DFT results

Fe3CoB2 (#42) by DFT-r2SCAN => density ρ 7.63 g/cc, energy above the convex hull of competing phases 16 meV per atom, cohesive energy (E_coh) 5.42 eV atom⁻¹, DOS at the Fermi level 0.50 per eV per atom
Co2Al3V5O20 (#63) by a learned potential, on a structure that the potential relaxed and DFT didn't => MLIP-relaxed volume (no DFT relaxation) 10.61 A^3/atom, formation energy from a machine-learning potential on its own relaxed structure without DFT relaxation -2.433 eV atom⁻¹, MLIP energy above competing phases (MLIP-relaxed structure, no DFT relaxation) 20 meV per atom
VO (C2/m) by r2SCAN+U => formation energy from the elements -2.1 eV atom⁻¹ [observed: VO (face-centred cubic, Fm-3m): formation enthalpy -431.8 kJ/mol (298 K)]
Ni19O20 (#164) by r2SCAN+U (remark: the magnetic order is undecided) => net spin moment 0.1 μB per atom